Relaxed structures from a DFT study of the reaction Si-C + HBr → Si-Br + H-C of one molecule with one Si-C bond in organosilicate glass (SiCOH) with CH2 as a quarter of its bridges (modelled as Si32C16O48H32)

They can include metastable forms, forms that only their symmetry keeps from distorting, and reference structures, such as a clean host or a free molecule. Many lattices were held, and may come from another functional. Learned potentials proposed many of the starting structures, and made any amorphous part.

A cell of the film with the gas or its products, at a minimum along the reaction's path (1 Br, 16 C, 33 H, 48 O and 32 Si atoms), relaxed in r2SCAN+rVV10:
130
Lattice="11.7516 0.0653 0.281 0.067 12.158 -0.0849 0.2799 -0.0834 11.991" pbc="T T T"
C 4.552 11.608 0.13
H 4.769 8.035 0.169
H 5.163 0.311 0.283
Si 2.784 6.591 0.513
O 1.996 0.613 0.605
C 4.553 7.096 0.695
Si 8.158 7.244 0.716
C 5.25 4.098 0.832
O 7.264 10.436 0.891
Si 1.708 2.146 1.028
O 1.702 7.657 1.123
O 0.164 10.882 1.137
H 6.114 3.786 1.434
O 2.677 5.219 1.41
O 9.43 6.636 1.518
Si 10.311 11.146 1.578
O 0.31 2.2 1.803
H 4.726 7.273 1.762
O 7.181 7.984 1.804
Si 4.23 10.989 1.846
H 9.373 1.287 1.854
O 2.942 2.681 1.936
Si 3.741 4.099 1.92
O 2.699 10.5 1.985
Si 6.749 9.512 2.123
O 5.158 9.695 2.236
O 9.778 9.85 2.441
Si 1.158 10.721 2.435
C 9.839 0.574 2.546
Si 1.145 7.779 2.651
O 4.582 12.131 2.945
Si 10.033 6.506 3.034
O 11.615 6.869 3.074
O 0.713 9.281 3.071
H 9.098 0.359 3.329
Si 11.35 1.391 3.294
O 4.208 4.403 3.452
O 9.847 4.948 3.489
O 7.449 9.882 3.542
C 0.788 0.002 3.634
O 2.383 7.383 3.618
Si 9.011 9.434 3.814
H 1.735 0.495 3.888
C 9.123 7.628 4.193
H 8.095 7.251 4.28
H 0.466 11.792 4.51
Si 4.636 0.456 4.564
O 4.202 2.023 4.587
H 0.433 2.82 4.576
C 11.133 2.587 4.701
Si 4.726 3.531 4.714
H 4.997 6.74 4.687
O 6.353 3.542 4.778
H 7.081 0.716 4.852
Si 10.148 4.136 4.873
O 9.546 10.331 5.059
Si 2.637 7.079 5.188
H 9.604 7.491 5.171
H 6.565 11.293 5.276
C 6.271 0.208 5.391
O 3.586 11.846 5.407
O 1.799 5.715 5.482
H 10.877 1.997 5.593
O 8.771 3.77 5.643
C 4.42 6.948 5.6
O 10.937 5.214 5.826
H 4.759 7.916 5.989
O 4.235 4.191 6.109
Si 7.235 3.781 6.158
O 2.015 8.242 6.155
Si 0.547 5.283 6.412
H 7.161 6.251 6.429
O 11.218 8.901 6.537
Si 10.166 10.134 6.544
Si 4.832 5.577 6.776
O 2.081 1.425 6.878
C 6.689 5.394 6.928
O 10.969 11.513 6.89
Si 3.196 0.251 6.986
O 0.928 3.816 6.959
Si 0.722 8.274 7.136
Si 6.185 0.803 7.165
C 6.979 2.456 7.447
H 8.011 9.299 7.391
O 4.591 0.841 7.577
Si 1.041 2.391 7.647
C 0.341 6.563 7.73
C 8.875 9.814 7.83
O 2.686 11.213 7.811
O 11.316 1.772 7.95
H 7.979 2.247 7.861
H 7.015 5.414 7.976
O 6.965 11.899 8.114
O 4.061 5.731 8.212
Si 10.913 0.258 8.332
H 6.415 2.911 8.277
O 1.009 9.269 8.391
H 1.066 6.332 8.522
H 11.095 6.579 8.463
H 9.323 9.099 8.537
Si 8.283 11.274 8.805
Si 1.599 10.701 8.908
O 9.421 0.232 8.953
O 0.342 11.75 8.981
O 1.508 2.61 9.164
Br 5.597 8.658 9.178
H 5.72 7.293 9.668
Si 4.002 5.275 9.765
O 3.816 3.663 9.883
Si 2.684 2.566 10.245
H 2.55 7.17 10.232
O 3.37 1.1 10.325
O 7.954 10.866 10.342
O 5.491 5.602 10.404
H 8.421 8.035 10.458
H 3.13 9.745 10.476
H 1.727 5.658 10.633
C 2.386 10.551 10.555
C 2.688 6.186 10.705
H 10.023 8.231 11.173
H 1.632 10.216 11.28
Si 3.246 12.015 11.313
C 8.948 8.347 11.37
H 5.36 10.769 11.529
Si 8.598 10.157 11.649
O 1.976 2.945 11.655
H 5.418 3.267 12.025
Si 5.91 5.657 12.022
O 7.513 5.975 12.073
O 9.954 10.951 12.075

A cell of the film with the gas or its products, at a minimum along the reaction's path (1 Br, 16 C, 33 H, 48 O and 32 Si atoms), relaxed in r2SCAN+rVV10:
130
Lattice="11.7516 0.0653 0.281 0.067 12.158 -0.0849 0.2799 -0.0834 11.991" pbc="T T T"
H 5.108 3.404 0.106
C 4.595 11.631 0.166
H 5.232 0.316 0.282
Si 2.703 6.592 0.508
C 4.437 7.191 0.491
O 2.152 0.708 0.633
Si 7.993 7.232 0.681
C 5.254 4.213 0.836
O 7.227 10.443 0.946
Si 1.868 2.236 1.08
O 1.638 7.691 1.081
O 0.141 10.935 1.101
H 6.187 3.982 1.367
O 9.081 6.405 1.55
H 4.69 7.465 1.52
O 2.743 5.324 1.556
Si 10.291 11.237 1.593
O 0.404 2.213 1.72
O 7.014 7.98 1.768
H 9.396 1.39 1.949
Si 4.21 11.108 1.91
Si 3.837 4.215 2.041
O 2.687 10.567 1.996
O 3.006 2.801 2.103
Si 6.676 9.518 2.156
O 5.109 9.806 2.34
O 9.743 9.918 2.424
Si 1.128 10.719 2.404
Si 0.936 7.754 2.538
C 9.905 0.672 2.603
O 11.364 6.92 2.759
Si 9.842 6.428 2.989
O 0.652 9.273 3.001
O 4.462 0.142 3.077
Si 11.492 1.432 3.26
H 9.225 0.462 3.44
O 4.427 4.539 3.542
O 9.854 4.894 3.538
C 0.834 12.11 3.548
O 1.963 7.146 3.614
O 7.417 9.835 3.559
Si 8.992 9.435 3.787
H 1.708 0.322 4.049
H 0.82 3.039 4.237
C 9.095 7.625 4.185
H 0.262 11.749 4.418
H 8.079 7.309 4.46
Si 4.656 0.628 4.619
C 11.554 2.698 4.609
H 4.639 6.842 4.598
O 4.669 2.26 4.752
Si 10.308 4.003 4.827
Si 5.069 3.823 4.856
O 6.676 4.021 4.983
O 9.517 10.353 5.015
H 7.083 0.266 5.062
H 9.707 7.516 5.093
Si 2.281 7.055 5.178
O 3.35 0.073 5.447
O 9.037 3.155 5.395
C 6.133 0.008 5.547
C 4.064 7.171 5.471
H 6.149 11.07 5.498
H 11.507 2.156 5.564
O 1.674 5.644 5.724
H 4.318 8.212 5.684
O 10.852 5.114 5.914
O 1.624 8.255 6.058
Si 7.704 3.613 6.222
O 4.564 4.552 6.236
Si 0.363 5.292 6.623
Si 9.925 10.22 6.572
Si 4.536 6.068 6.844
O 10.924 8.97 6.769
O 10.73 11.592 6.929
Si 3.038 0.468 6.994
O 1.944 1.663 6.992
H 8.728 5.789 7.06
H 7.589 9.741 7.11
Si 0.496 8.329 7.22
Si 6.045 0.783 7.253
C 6.923 2.398 7.393
O 0.703 3.94 7.429
C 8.372 4.838 7.454
O 4.451 0.956 7.617
Br 6.348 7.187 7.579
C 8.492 9.945 7.697
O 2.497 11.37 7.72
Si 0.837 2.427 7.89
H 9.242 4.295 7.853
H 6.219 3.041 7.95
O 11.129 1.791 8.052
H 7.733 2.217 8.117
C 11.829 6.713 8.126
O 3.647 5.985 8.2
H 8.707 9.021 8.248
H 7.694 5.019 8.287
Si 10.723 0.27 8.406
O 1.016 9.307 8.409
O 6.727 12.004 8.369
H 10.797 6.692 8.497
H 0.728 6.408 8.695
Si 1.516 10.788 8.886
Si 8.08 11.295 8.887
O 9.248 0.218 9.067
O 11.927 11.785 9.283
O 1.274 2.354 9.439
O 3.533 3.702 9.514
Si 3.741 5.309 9.686
Si 2.655 2.568 10.242
O 3.479 1.175 10.333
O 5.241 5.491 10.304
H 2.188 7.052 10.325
H 3.155 9.869 10.346
O 7.853 10.73 10.389
H 8.838 8.053 10.501
C 2.41 10.667 10.496
H 1.536 5.479 10.79
C 2.454 6.08 10.769
H 1.705 10.279 11.246
Si 3.328 12.082 11.303
C 9.063 8.379 11.525
H 10.153 8.312 11.645
H 5.399 10.744 11.631
O 2.24 3.068 11.729
Si 8.58 10.167 11.723
Si 5.766 5.717 11.849
O 7.35 6.119 11.818
H 4.865 7.993 11.849
O 9.869 11.087 12.112

A cell of the film after the reaction (1 Br, 16 C, 33 H, 48 O and 32 Si atoms), relaxed in r2SCAN+rVV10:
130
Lattice="11.7516 0.0653 0.281 0.067 12.158 -0.0849 0.2799 -0.0834 11.991" pbc="T T T"
H 5.117 3.403 0.128
C 4.589 11.634 0.159
H 5.226 0.317 0.275
Si 2.695 6.593 0.514
C 4.43 7.193 0.5
O 2.15 0.71 0.635
Si 7.992 7.239 0.685
C 5.251 4.217 0.856
O 7.22 10.449 0.944
Si 1.864 2.238 1.081
O 1.626 7.689 1.084
O 0.134 10.938 1.1
H 6.181 3.996 1.395
O 9.096 6.429 1.55
H 4.68 7.473 1.526
O 2.735 5.326 1.565
Si 10.284 11.24 1.596
O 0.396 2.215 1.713
O 7.011 7.986 1.771
Si 4.201 11.111 1.904
H 9.388 1.392 1.953
O 2.68 10.564 1.987
O 2.996 2.803 2.11
Si 3.827 4.217 2.052
Si 6.671 9.524 2.155
O 5.103 9.812 2.339
O 9.738 9.921 2.428
Si 1.124 10.723 2.401
Si 0.94 7.761 2.549
C 9.9 0.674 2.606
O 11.373 6.916 2.797
Si 9.843 6.436 2.996
O 0.644 9.281 3.003
O 4.444 0.147 3.071
Si 11.488 1.436 3.256
H 9.222 0.464 3.445
O 9.842 4.899 3.535
C 0.834 12.117 3.544
O 4.412 4.539 3.556
O 1.99 7.177 3.615
O 7.41 9.844 3.559
Si 8.983 9.442 3.791
H 1.71 0.331 4.039
H 0.82 3.047 4.226
C 9.084 7.63 4.188
H 8.064 7.314 4.447
H 0.268 11.756 4.417
Si 4.644 0.625 4.615
C 11.554 2.705 4.602
H 4.664 6.821 4.605
O 4.653 2.257 4.758
Si 10.306 4.007 4.819
Si 5.062 3.818 4.863
H 7.074 0.266 5.035
O 6.671 4.006 4.976
O 9.502 10.362 5.021
H 9.683 7.52 5.104
Si 2.305 7.06 5.179
O 3.344 0.067 5.45
O 9.038 3.152 5.388
C 6.129 0.005 5.527
C 4.088 7.159 5.474
H 6.148 11.067 5.475
H 11.51 2.166 5.559
O 1.677 5.65 5.706
H 4.346 8.2 5.683
O 10.851 5.119 5.905
O 1.666 8.256 6.077
Si 7.703 3.602 6.214
O 4.575 4.546 6.251
Si 0.367 5.295 6.607
Si 9.944 10.217 6.567
O 10.957 8.973 6.723
Si 4.547 6.063 6.858
O 10.745 11.59 6.926
Si 3.044 0.459 7
O 1.955 1.658 7.011
H 8.713 5.785 7.047
Si 6.053 0.768 7.237
Si 0.51 8.331 7.21
H 7.634 9.672 7.15
C 6.933 2.381 7.385
O 0.713 3.941 7.406
C 8.364 4.833 7.443
O 4.463 0.939 7.616
Br 6.348 7.19 7.613
C 8.536 9.923 7.72
O 2.503 11.359 7.723
H 9.238 4.296 7.841
Si 0.839 2.433 7.888
O 11.133 1.797 8.042
H 6.232 3.019 7.952
H 7.75 2.196 8.101
C 11.831 6.715 8.111
O 3.648 5.982 8.207
H 7.686 5.011 8.277
H 8.792 9.021 8.291
O 6.742 11.976 8.338
Si 10.73 0.275 8.4
O 0.999 9.311 8.411
H 10.796 6.697 8.473
H 0.723 6.41 8.685
Si 1.514 10.787 8.887
Si 8.095 11.287 8.882
O 9.254 0.221 9.059
O 11.935 11.798 9.282
O 1.258 2.381 9.442
O 3.535 3.699 9.518
Si 3.74 5.307 9.694
Si 2.645 2.572 10.241
O 3.455 1.17 10.322
O 5.238 5.487 10.319
H 2.186 7.049 10.328
H 3.143 9.861 10.358
O 7.85 10.745 10.389
H 8.799 8.058 10.498
C 2.4 10.662 10.501
H 1.532 5.477 10.793
C 2.45 6.077 10.775
H 1.69 10.281 11.249
Si 3.317 12.081 11.3
C 9.047 8.384 11.516
H 10.139 8.312 11.615
H 5.39 10.745 11.625
O 2.242 3.071 11.732
Si 8.573 10.173 11.722
O 7.347 6.117 11.834
Si 5.762 5.718 11.864
H 4.857 7.992 11.852
O 9.864 11.088 12.114

A cell of the film with the gas or its products, at a minimum along the reaction's path (1 Br, 16 C, 33 H, 48 O and 32 Si atoms), relaxed in r2SCAN+rVV10:
130
Lattice="11.8382 0.1619 0.2626 0.1612 11.999 0.07 0.2624 0.0721 12.0268" pbc="T T T"
C 9.344 9.297 0.344
O 8.288 4.101 0.481
H 1.283 0.896 0.845
O 4.827 1.475 0.797
H 9.593 10.246 0.84
Br 0.188 7.017 0.917
O 8.442 6.66 0.963
O 2.409 9.84 0.993
H 7.453 11.537 1.004
H 4.161 3.935 1.325
Si 5.879 9.724 1.514
Si 8.511 8.165 1.599
H 7.347 2.501 1.699
Si 8.143 5.218 1.655
C 6.715 11.353 1.793
O 6.972 8.597 1.906
H 1.106 4.773 2.02
Si 5.649 0.92 2.104
O 6.655 5.142 2.285
C 4.127 4.119 2.406
H 3.966 5.205 2.524
H 2.364 7.498 2.534
O 4.601 9.573 2.495
Si 2.989 9.741 2.497
C 6.736 2.313 2.589
H 10.318 4.778 2.605
H 11.8 7.107 2.597
H 7.303 11.162 2.708
O 2.402 1.749 2.84
H 0.303 3.411 2.813
C 1.064 4.189 2.944
Si 5.867 3.903 3.068
C 9.338 4.994 3.051
Si 2.683 3.327 3.222
H 1.107 8.521 3.213
O 2.576 11.123 3.227
C 9.315 8.126 3.306
C 2.184 8.308 3.252
H 10.26 8.686 3.307
O 4.657 0.577 3.37
H 7.423 2.02 3.389
Si 3.059 0.505 3.677
H 9.074 4.115 3.655
H 8.628 8.696 3.948
Si 9.64 6.481 4.152
Si 0.664 5.213 4.412
O 11.27 6.439 4.451
O 3.062 3.352 4.817
O 1.963 6.08 4.829
C 6.072 4.165 4.919
Si 2.489 7.61 4.898
H 7.039 4.691 4.989
H 6.944 0.83 5.107
H 5.32 4.901 5.246
O 4.065 7.564 5.278
C 2.697 0.653 5.461
H 1.62 0.484 5.59
H 8.289 1.863 5.612
O 0.304 4.2 5.631
O 8.834 6.389 5.584
C 7.325 1.443 5.936
H 9.039 10.791 5.904
O 1.674 8.45 6.009
Si 3.158 2.314 6.07
H 3.368 11.855 6.075
O 6.503 7.437 6.167
Si 6.166 2.862 6.255
Si 5.016 7.96 6.511
O 4.67 2.323 6.641
Si 7.937 7.01 6.791
O 4.989 9.557 6.753
C 9.163 11.075 6.961
H 10.061 11.716 6.982
Si 0.952 4.015 7.101
O 2.112 2.893 7.173
Si 7.616 0.252 7.327
Si 0.859 8.883 7.321
O 11.115 9.04 7.273
O 8.621 8.324 7.422
O 6.778 3.537 7.61
O 1.592 5.425 7.593
O 1.3 10.402 7.687
O 6.347 11.531 7.669
Si 9.654 9.507 7.818
O 4.452 7.296 7.869
O 7.69 5.953 7.994
Si 5.139 10.554 8.028
O 3.744 11.333 8.25
O 11.584 3.745 8.345
O 1.184 7.842 8.526
O 8.032 0.99 8.729
Si 6.856 4.728 8.672
Si 2.23 11.106 8.826
Si 1.512 6.305 8.959
O 1.512 0.589 9.135
O 5.344 5.165 9.076
Si 4.501 6.522 9.283
O 9.767 9.653 9.445
O 5.452 9.76 9.388
H 3.791 2.445 9.507
O 2.965 6.239 9.711
Si 11.548 3.999 9.951
O 7.558 4.245 10.037
H 2.848 9.161 10.206
Si 7.582 0.767 10.265
C 12.053 5.741 10.315
H 11.157 6.377 10.305
C 2.184 10.027 10.305
O 5.98 0.844 10.414
O 0.718 2.812 10.417
O 5.238 7.403 10.427
H 1.164 9.634 10.41
Si 1.727 1.545 10.468
C 3.466 2.222 10.533
O 10.065 3.68 10.451
O 7.58 8.712 10.472
Si 5.971 8.835 10.595
Si 8.794 9.767 10.752
O 8.238 11.302 10.833
Si 8.592 3.52 11.038
H 3.443 3.181 11.066
H 0.585 5.56 11.079
O 8.243 1.935 11.18
Si 4.655 1.065 11.329
O 4.109 11.617 11.585
Si 2.619 10.978 11.802
H 0.281 0.175 11.902
C 1.344 0.449 11.925
O 5.636 9.468 12.03
H 10.571 8.898 12.151

A cell of the film with the gas or its products, at a minimum along the reaction's path (1 Br, 16 C, 33 H, 48 O and 32 Si atoms), relaxed in r2SCAN+rVV10:
130
Lattice="11.8382 0.1619 0.2626 0.1612 11.999 0.07 0.2624 0.0721 12.0268" pbc="T T T"
C 9.323 9.254 0.328
O 8.342 4.081 0.459
Br 0.636 7.395 0.498
H 1.524 8.618 0.74
O 4.895 1.505 0.803
H 9.621 10.196 0.81
H 1.202 0.862 0.877
O 8.448 6.644 0.946
O 2.347 9.762 1.013
H 7.462 11.494 1.053
H 4.219 3.948 1.324
Si 5.879 9.694 1.541
Si 8.192 5.195 1.64
Si 8.511 8.143 1.603
H 7.398 2.47 1.731
C 6.708 11.325 1.829
O 6.974 8.573 1.951
Si 5.675 0.917 2.122
H 1.205 4.99 2.07
O 6.714 5.107 2.289
C 4.18 4.128 2.405
H 10.403 4.885 2.537
H 4.045 5.219 2.521
O 4.576 9.545 2.5
Si 2.975 9.73 2.549
C 6.78 2.288 2.617
H 2.366 7.489 2.611
H 0.348 3.552 2.658
O 2.394 1.803 2.806
H 7.281 11.131 2.754
C 1.111 4.296 2.915
C 9.417 5.004 3.009
H 10.46 8.455 3.046
Si 5.912 3.886 3.08
O 2.567 11.172 3.137
Si 2.703 3.379 3.204
C 9.437 8.098 3.234
H 1.063 8.467 3.237
C 2.149 8.313 3.307
O 4.642 0.601 3.363
H 7.458 1.999 3.425
Si 3.039 0.549 3.637
H 9.24 4.088 3.588
H 8.968 8.833 3.904
Si 9.665 6.476 4.145
Si 0.66 5.21 4.444
O 11.239 6.394 4.603
O 3.081 3.363 4.801
C 6.11 4.152 4.929
O 1.956 6.076 4.889
Si 2.466 7.605 4.95
H 7.085 4.665 5.001
H 7.006 0.827 5.114
H 5.367 4.898 5.253
O 4.052 7.577 5.284
C 2.651 0.67 5.418
H 1.566 0.543 5.533
O 8.751 6.404 5.518
O 0.36 4.115 5.616
H 8.335 1.857 5.666
H 9.039 10.791 5.911
C 7.361 1.436 5.957
Si 3.171 2.312 6.043
H 3.289 11.85 6.032
O 1.681 8.442 6.08
O 6.453 7.423 6.229
Si 6.183 2.841 6.258
Si 4.97 7.957 6.546
O 4.691 2.261 6.586
Si 7.912 6.99 6.777
O 4.95 9.553 6.785
C 9.157 11.055 6.974
H 10.057 11.692 7.011
Si 0.967 3.971 7.104
O 2.181 2.903 7.189
Si 7.613 0.232 7.342
O 11.105 9.02 7.296
O 8.614 8.295 7.409
Si 0.841 8.856 7.38
O 6.736 3.507 7.642
O 1.518 5.409 7.618
O 1.278 10.38 7.743
O 6.339 11.514 7.663
Si 9.636 9.481 7.82
O 4.357 7.3 7.887
O 7.705 5.909 7.971
Si 5.118 10.563 8.045
O 11.609 3.63 8.329
O 3.729 11.363 8.252
O 1.142 7.814 8.59
Si 6.839 4.722 8.676
O 8.003 0.958 8.759
Si 2.226 11.11 8.844
Si 1.444 6.262 9.004
O 5.332 5.189 9.067
O 1.485 0.579 9.165
Si 4.438 6.509 9.293
O 9.73 9.633 9.445
O 5.412 9.786 9.422
H 3.759 2.436 9.573
O 2.914 6.171 9.728
Si 11.498 3.917 9.926
O 7.526 4.247 10.054
H 11.033 6.297 10.168
H 2.896 9.174 10.218
Si 7.527 0.723 10.284
C 11.931 5.673 10.29
C 2.224 10.032 10.326
O 5.916 0.762 10.412
O 10.01 3.53 10.369
O 5.162 7.414 10.43
H 1.21 9.619 10.419
Si 1.691 1.524 10.504
O 0.681 2.785 10.458
O 7.54 8.684 10.457
C 3.433 2.185 10.592
Si 5.935 8.825 10.603
Si 8.761 9.732 10.753
O 8.2 11.267 10.857
Si 8.557 3.477 11.026
H 3.401 3.131 11.149
H 0.351 5.549 11.087
O 8.137 1.912 11.208
Si 4.644 1.046 11.383
Si 2.601 10.977 11.834
O 4.095 11.613 11.772
C 1.294 0.411 11.954
H 10.528 8.808 12.124
O 5.633 9.438 12.057
H 12.075 0.281 12.159

A cell of the film with the gas or its products, at a minimum along the reaction's path (1 Br, 16 C, 33 H, 48 O and 32 Si atoms), relaxed in r2SCAN+rVV10:
130
Lattice="11.8382 0.1619 0.2626 0.1612 11.999 0.07 0.2624 0.0721 12.0268" pbc="T T T"
H 0.382 11.915 0.118
O 8.266 4.021 0.544
O 4.906 1.425 0.747
O 8.35 6.573 0.713
H 1.507 0.76 0.934
O 2.868 9.715 0.881
Si 8.877 8.075 0.968
H 7.706 11.703 1.081
H 4.079 3.862 1.321
Si 6.316 9.757 1.476
Si 8.064 5.237 1.624
H 7.39 2.61 1.728
O 7.658 8.821 1.751
C 6.937 11.457 1.825
Br 10.969 7.738 1.885
Si 5.745 0.962 2.078
H 1.022 4.812 2.139
O 6.556 5.188 2.216
C 4.049 4.082 2.396
O 5.036 9.422 2.438
Si 3.399 9.601 2.407
H 3.857 5.166 2.475
H 2.784 7.308 2.502
C 6.748 2.397 2.585
H 10.213 4.939 2.695
O 2.413 1.672 2.828
H 7.491 11.314 2.77
H 0.21 3.421 2.869
H 1.452 8.376 2.88
C 0.997 4.17 3.03
Si 5.803 3.944 3.05
C 9.205 5.125 3.086
C 2.507 8.175 3.121
O 2.917 10.983 3.114
Si 2.622 3.266 3.238
O 4.759 0.631 3.349
H 7.411 2.118 3.409
H 9.157 8.734 3.441
Si 3.166 0.437 3.617
H 8.917 4.196 3.609
C 9.103 8.207 4.379
Si 0.61 5.157 4.549
Si 9.511 6.389 4.468
O 3.017 3.274 4.828
O 11.112 6.234 4.772
H 8.115 8.409 4.799
C 5.974 4.226 4.905
O 1.873 6.121 4.873
Si 2.546 7.593 4.854
H 6.984 1.016 5.029
H 6.906 4.806 4.996
H 9.872 8.66 5.014
H 5.175 4.915 5.222
C 2.722 0.552 5.388
O 4.091 7.465 5.351
H 1.635 0.403 5.457
H 8.487 10.659 5.595
H 8.318 1.98 5.679
O 0.416 4.104 5.773
C 7.331 1.557 5.92
O 8.693 5.968 5.856
O 1.754 8.575 5.876
H 3.343 11.738 6.019
Si 3.165 2.206 6.051
Si 6.129 2.929 6.251
O 6.521 7.415 6.286
H 9.811 11.589 6.252
C 8.935 10.986 6.543
O 4.686 2.243 6.586
Si 5.019 7.919 6.582
O 4.949 9.523 6.787
Si 7.907 6.883 6.95
O 11.149 9.148 6.997
Si 7.572 0.242 7.2
O 2.183 2.746 7.23
Si 1.072 3.919 7.231
Si 0.865 8.917 7.178
O 8.771 8.171 7.382
Si 9.638 9.537 7.462
O 6.633 3.642 7.637
O 6.298 11.553 7.622
O 1.757 5.307 7.734
O 1.274 10.403 7.691
O 4.477 7.26 7.945
Si 5.082 10.59 8.011
O 3.689 11.383 8.199
O 7.557 6.015 8.269
O 1.103 7.789 8.338
O 11.728 3.69 8.519
O 8.11 0.901 8.607
Si 6.743 4.718 8.816
Si 2.2 11.108 8.833
Si 1.521 6.337 8.975
O 9.735 9.993 9.018
O 1.465 0.563 9.23
O 5.249 5.15 9.305
Si 4.486 6.571 9.4
O 5.341 9.852 9.419
H 3.723 2.448 9.505
O 2.928 6.43 9.815
O 7.603 8.78 10.015
Si 11.624 4.004 10.11
O 7.5 4.131 10.109
H 2.853 9.097 10.099
Si 7.653 0.789 10.157
H 11.127 6.324 10.218
O 6.063 1.014 10.308
Si 8.799 9.847 10.321
C 2.243 9.987 10.284
C 12.079 5.797 10.382
C 3.464 2.217 10.548
O 10.083 3.822 10.516
O 5.279 7.488 10.481
Si 6.058 8.905 10.498
H 1.219 9.638 10.473
Si 1.738 1.493 10.576
O 0.684 2.745 10.639
O 8.203 11.298 10.751
O 8.412 1.881 11.092
H 3.455 3.176 11.083
Si 8.626 3.497 11.072
H 0.524 5.831 11.161
H 10.606 8.551 11.168
Si 4.741 1.088 11.254
O 4.287 11.589 11.408
C 9.831 9.166 11.644
Si 2.845 10.895 11.756
C 1.528 0.322 12.019
O 6.09 9.498 11.991
H 10.371 9.976 12.152

A cell of the film after the reaction (1 Br, 16 C, 33 H, 48 O and 32 Si atoms), relaxed in r2SCAN+rVV10:
130
Lattice="11.8382 0.1619 0.2626 0.1612 11.999 0.07 0.2624 0.0721 12.0268" pbc="T T T"
H 0.368 11.931 0.091
O 8.307 4.019 0.558
O 4.897 1.431 0.747
O 8.42 6.57 0.759
H 1.493 0.766 0.915
O 2.845 9.72 0.879
Si 8.901 8.094 0.971
H 7.709 11.719 1.09
H 4.102 3.888 1.324
Si 6.297 9.782 1.45
H 7.391 2.612 1.724
Si 8.108 5.228 1.65
O 7.642 8.841 1.683
C 6.929 11.47 1.821
Br 10.935 7.881 2.01
Si 5.739 0.973 2.078
H 1.048 4.856 2.141
O 6.593 5.192 2.228
C 4.07 4.106 2.399
O 5.027 9.444 2.424
Si 3.39 9.619 2.402
H 3.884 5.191 2.479
H 2.786 7.328 2.507
C 6.751 2.402 2.583
H 10.25 4.941 2.734
O 2.419 1.703 2.819
H 0.23 3.455 2.845
H 7.47 11.311 2.771
H 1.455 8.391 2.901
C 1.013 4.204 3.024
Si 5.822 3.954 3.058
C 9.235 5.098 3.121
C 2.512 8.192 3.132
O 2.907 11.009 3.097
Si 2.636 3.294 3.236
O 4.755 0.643 3.349
H 7.417 2.115 3.402
H 8.699 8.507 3.421
Si 3.159 0.459 3.607
H 8.965 4.152 3.622
C 8.998 8.145 4.392
Si 9.504 6.354 4.522
Si 0.616 5.173 4.552
H 9.854 8.749 4.712
O 3.031 3.292 4.826
O 11.115 6.25 4.804
C 5.99 4.228 4.914
O 1.879 6.135 4.88
Si 2.559 7.602 4.862
H 7.051 1.049 5.032
H 6.921 4.808 5.009
H 8.145 8.36 5.035
H 5.191 4.919 5.228
H 1.622 0.436 5.445
C 2.711 0.571 5.377
O 4.106 7.46 5.352
H 8.437 10.638 5.599
H 8.351 2.02 5.736
O 0.431 4.101 5.761
C 7.365 1.578 5.943
O 8.717 5.9 5.919
O 1.771 8.582 5.889
Si 3.173 2.217 6.044
H 3.322 11.751 6.008
H 9.791 11.552 6.214
Si 6.139 2.933 6.263
O 6.522 7.327 6.324
C 8.915 10.963 6.534
O 4.696 2.237 6.575
Si 5.036 7.892 6.589
O 5.023 9.5 6.77
Si 7.921 6.832 6.993
O 11.141 9.133 6.97
Si 7.581 0.242 7.206
O 2.197 2.758 7.229
Si 1.076 3.921 7.223
Si 0.853 8.914 7.174
O 8.767 8.143 7.393
Si 9.631 9.514 7.447
O 6.288 11.581 7.604
O 6.617 3.645 7.66
O 1.75 5.312 7.733
O 1.244 10.403 7.693
O 4.451 7.268 7.953
Si 5.1 10.582 7.985
O 3.684 11.337 8.157
O 7.583 5.991 8.332
O 1.085 7.789 8.339
O 11.724 3.687 8.499
O 8.12 0.878 8.624
Si 2.201 11.096 8.816
Si 6.733 4.705 8.854
Si 1.507 6.338 8.975
O 9.731 9.976 9.001
O 1.49 0.561 9.209
O 5.24 5.161 9.323
Si 4.469 6.577 9.408
O 5.371 9.86 9.396
H 3.738 2.439 9.489
O 2.91 6.432 9.822
O 7.61 8.763 10.048
Si 11.613 3.996 10.091
H 2.862 9.096 10.096
Si 7.667 0.765 10.176
O 7.469 4.099 10.152
H 11.103 6.313 10.189
O 6.077 0.984 10.325
Si 8.82 9.824 10.32
C 2.244 9.982 10.273
C 12.056 5.792 10.37
C 3.476 2.217 10.534
O 10.071 3.799 10.488
O 5.261 7.504 10.481
Si 6.056 8.913 10.493
H 1.221 9.624 10.456
Si 1.748 1.494 10.556
O 0.689 2.745 10.612
O 8.233 11.276 10.768
O 8.418 1.862 11.116
H 3.47 3.18 11.061
Si 8.628 3.479 11.088
H 10.617 8.479 11.136
H 0.483 5.828 11.154
Si 4.742 1.083 11.253
O 4.272 11.592 11.404
C 9.875 9.13 11.617
Si 2.83 10.896 11.748
C 1.518 0.328 12
O 6.049 9.531 11.974
H 10.454 9.93 12.096
